Computed values

DFT-PBEsol gives Rb5PI2 (P4/mmm) a hole effective mass (harmonic mean over directions) of 1.934 m_e. GLLB-SC predicts that Mg3ZnCd2S3Se3 (Cm, no. 8) (+1.5% uniaxial strain parallel to [010]) has a hole effective mass (harmonic mean over directions) of 0.514 m_e. WC gives NaTlO (P63mc) (-0.5% biaxial strain in the (0001) plane) a hole effective mass (harmonic mean over directions) of 1.523 m_e. DFT (r2SCAN) predicts that an atomically thin sheet of SnO (uniaxial ε = +1.2% along the shortest lattice translation) (remark: doubtful) has a hole effective mass (harmonic mean over directions) of 4.667 m_e. DFT-PBEsol gives In3GaS6 (R3, no. 146) (under biaxial strain of +1.5% in the (0001) plane) (remark: doubtful: the gap is so narrow that the bands may be inverted) a hole effective mass (harmonic mean over directions) of 0.678 m_e. DFT-PBE gives Ba2SnTiO6 (P4/mmm, no. 123) (sheared by +4.5% between the [100] and [001] axes) a hole effective mass (harmonic mean over directions) of 1.125 m_e, an E_strain of 9.104 meV per atom and a shearing stress of 4.665 GPa. PBEsol+D3 predicts that MgSiO3 (R32) (+1.2% uniaxial strain along [1-100]) (remark: doubtful) has a hole effective mass (harmonic mean over directions) of 2.622 m_e. r2SCAN+D4+SOC predicts that Rb6BiAs (P4/mmm, no. 123) (under 1.5 GPa pressure) (remark: doubtful) has a hole effective mass (harmonic mean over directions) of 0.462 m_e. DFT-PBE predicts that cubic perovskite SrSnO3 (remark: doubtful) has a hole effective mass (harmonic mean over directions) of 1.015 m_e. PBE+D3(BJ) gives ScSbSe2Te (R3m, no. 160) (+2.25% uniaxial strain parallel to [1-100]) a hole effective mass (harmonic mean over directions) of 0.465 m_e, an E_strain of 2.671 meV per atom and a σ_uniaxial (tensile > 0) of 1.467 GPa. DFT-PBEsol gives HfSiO4 (P-6m2, no. 187) (under biaxial strain of -3% in the (0001) plane) a hole effective mass (harmonic mean over directions) of 1.821 m_e, an E_strain of 17.82 meV per atom and a mean biaxial stress (tension positive) of -3.944 GPa. DFT (LDA) predicts that Ge2SSe (Pmn2_1, no. 31) has a hole effective mass (harmonic mean over directions) of 0.238 m_e. DFT-PBEsol gives ScGaAl2O6 (R3) a hole effective mass (harmonic mean over directions) of 1.628 m_e. DFT-PBE predicts that In4Al3P3As4 (R3m, no. 160) (remark: doubtful: the gap is so narrow that the bands may be inverted) has a hole effective mass (harmonic mean over directions) of 0.108 m_e. PBE+U predicts that TaSbO5 (P2/m) has a hole effective mass (harmonic mean over directions) of 1.595 m_e. DFT (LDA) gives HfZrSi2O8 (P2) (remark: doubtful) a hole effective mass (harmonic mean over directions) of 1.991 m_e.